When BaPdAuGe2 (P4/nmm) is calculated with DFT (r2SCAN), the interband ε2 (0.5 eV) is 69, the interband ε2 (0.75 eV) is 39, the interband ε2 (1 eV) is 26, the interband ε2 (1.25 eV) is 22, the interband ε2 (1.5 eV) is 22 and the interband ε2 (2 eV) is 13.
When rhombohedral Sr2Cu6GaAl (R-3m, No. 166) is calculated with DFT (r2SCAN), the interband ε2 (0.5 eV) is 99, the interband ε2 (0.75 eV) is 58, the interband ε2 (1 eV) is 37, the interband ε2 (1.25 eV) is 29, the interband ε2 (1.5 eV) is 25 and the interband ε2 (2 eV) is 12.
We ran DFT (r2SCAN) on rhombohedral Y8GeP3Se4 (R-3m, No. 166) and found that its interband ε2 (3 eV) is 6.9 and its interband ε2 (5 eV) is 7.3.
When monoclinic BaIn11Ga (C2/m, No. 12) is calculated with DFT (r2SCAN), the interband ε2 (0.5 eV) is 178, the interband ε2 (0.75 eV) is 113, the interband ε2 (1 eV) is 80, the interband ε2 (1.25 eV) is 60, the interband ε2 (1.5 eV) is 42 and the interband ε2 (2 eV) is 22.